{"compound": "SnSi7", "space_group": "P-43m, no. 215", "system": "in the Si7Ge lattice", "method": "r²SCAN", "Poisson's ratio (Hill)": 0.268, "longitudinal wave velocity of the polycrystalline aggregate [km s⁻¹]": 7.781, "shear sound speed (polycrystalline) [km s⁻¹]": 4.378, "θD from elastic constants [K]": 530.7}
{"compound": "PbYPO", "space_group": "P4/mmm, no. 123", "method": "MACE-MPA-0 (machine-learned potential)", "Voigt–Reuss–Hill shear modulus [GPa]": 38.58, "Young's modulus E in the Hill approximation [GPa]": 102.0, "elastic stiffness coefficient c11 [GPa]": 152.8, "elastic stiffness coefficient c12 [GPa]": 85.56, "elastic stiffness coefficient c13 [GPa]": 54.22, "elastic stiffness coefficient c33 [GPa]": 169.8}